At the PBEsol level, Cd₂MnS₃ [P3m1, no. 156] (remark: not the ground state) shows a highest spin moment of any atom of 4.614 Bohr magnetons. At the GFN1-xTB (tight binding) level, Co₂PtNiSi₄ [Pm, no. 6] (remark: doubtful: it relaxed to a cell whose proportions differ from the given one's by over 8%) shows a volume of 13.6 Å³/atom. At the PET-OMat-S (machine-learned potential) level, periclase (magnesium oxide) shows a K_0 of 153 GPa. When MgO (Fm-3m) is measured, the bulk modulus is 162.8 GPa (periclase, 298 K, adiabatic, Voigt-Reuss-Hill average). At the PBEsol level, ThPt₂Si₂ [Immm, no. 71] (ε_biaxial = -1.2%, strain plane (100)) shows a lattice constant a of 4.165 Å, a length of lattice vector b of 4.266 Å and a cell length c of 9.787 Å. At the PET-OMat-S (machine-learned potential) level, B2 ScRu shows a K_0 of 137 GPa. According to rVV10, boron nitride (BN) [P6̄m2, no. 187] has a lattice constant a of 2.521 Å, a cell length c of 6.577 Å, a D_calc of 2.276 g/cm^3, an avg. NN distance r_NN of 1.456 Å and an average layer-to-layer distance of 3.289 Å. As measured, it has a = 2.504, c = 6.661 Å (α, hexagonal). As measured, BN (cubic (zincblende), F-43m) has a density of 3.5 g/cm³ (X-ray lattice constant). At the LDA level, a Pbᵢ[0] center in MgPbZr₂S₆ [Pm, no. 6] (30-atom supercell) shows a theoretical widest DOS gap near the Fermi level E_F of 0.762 eV and a theoretical ε(lowest unoccupied) − ε(highest occupied) of 0.378 eV. According to PBEsol, a (100)-oriented NbMo surface [P2/m, no. 10] (film thickness 3.7 Å) has a work function Φ of 3.88 eV. At the PBE level, the (100) surface of LaCuOSe [P4/nmm] (4.1 Å film) shows an ionisation energy of 3.99 eV. According to WC, a Va_Se[0] center (site 3 of 3) in HfSnSSe₃ [P3m1, no. 156] (24-atom supercell) (remark: doubtful: the moment doesn't fit the electron count, so bands are partly filled on this k-mesh) has a theoretical widest DOS gap near the Fermi level E_F of 0.492 eV and a theoretical ε(lowest unoccupied) − ε(highest occupied) of 0.000 eV. At the r2SCAN level, a (110)-oriented RuCuAl₂ surface [Cmme, no. 67] (film thickness 4.3 Å) shows an electronic DOS in a window of about ±0.2 eV centered on the Fermi energy of 0.464 states/eV per atom. According to optB86b-vdW, a Ge_Sn[0] center in Si₃Ge₂Sn [P3m1, no. 156] (24-atom supercell) has a theoretical widest DOS gap near the Fermi level E_F of 0.271 eV and a theoretical ε(lowest unoccupied) − ε(highest occupied) of 0.271 eV. According to r2SCAN, a (112̄0)-oriented ordered Sn₀.₅Ge₀.₅ surface [P3m1, no. 156] (d_slab = 8.6 Å, hydrogen termination) has a CBM depth below vacuum of 3.81 eV. At the LAK level, a (112̄0)-oriented In₂Al₃P₃As₂ surface [R3m, no. 160] (film thickness 8.1 Å) shows a CBM depth below vacuum of 3.95 eV. According to PBEsol, CsFe2As2 [I4/mmm] has a magnetic moment of 0.32 μB per atom. According to PBEsol, a (111)-oriented silicon-I surface (d_slab = 12.5 Å, hydrogen termination) has a CBM depth below vacuum of 3.88 eV. At the PBE level, Cd₂In₃GaO₈ [R3̄m, no. 166] (remark: doubtful) shows a harmonic average of the effective mass of holes over crystal directions of 1.581 mₑ. According to HSE06@PBE, β-silicon nitride has a theoretical widest DOS gap near the Fermi level E_F of 5.762 eV and a theoretical ε(lowest unoccupied) − ε(highest occupied) of 5.762 eV. In the lab, Si3N4 (amorphous) shows a band gap of 5.0 eV (298 K). According to rev-vdW-DF2, an As_S center (site 3 of 3) in ordered WS₁.₅Te₀.₅ [P3m1, no. 156] (1 of 12 replaced) has a lattice constant a of 3.274 Å, a cell length c of 12.66 Å, an average distance from the dopant site to its 3 nearest neighbors of 2.561 Å and a volume change per atom of -0.098 %. According to LDA, a (100)-oriented Ag₂PdSn surface [Pmmn, no. 59] (film thickness 9.2 Å) has a work function Φ of 4.94 eV. At the r2SCAN level, a (0001)-oriented D019 yttrium trialuminide surface [P6₃/mmc, no. 194] (film thickness 6.8 Å) shows a work function Φ of 3.69 eV. At the HSE06 level, a (010)-oriented AgBiO₂ surface [C2/m, no. 12] (film thickness 3.5 Å) shows a theoretical smallest valence-to-conduction band gap at the same k-point of 3.088 eV. At the SevenNet-l3i5 (machine-learned potential) level, a (001)-oriented orthorhombic perovskite strontium hafnate surface [Pnma, no. 62] (film thickness 11.5 Å) shows a specific surface energy of 1.19 J m⁻². According to LDA, a (010) film of TiSi (about 8 Å thick) has a work function Φ of 3.86 eV.